1. Fe2Co3Ge (P-3m1): r²SCAN atomic volume 12 Å^3/atom